optB88-vdW//rev-vdW-DF2 run on NH₃ on the (0001) face of ruthenium precovered by N,N′-dimethylacetamidinate at 3.1 per nm², 1.59 nm² cell, Me-amd: N,N'-dimethylacetamidinate (remark: the same calculation in rev-vdW-DF2 missed its lab check on clean surfaces; the clean surface's cell may differ in width) finished: change in adsorption energy relative to the clean surface (positive = weaker binding) = 0.65 eV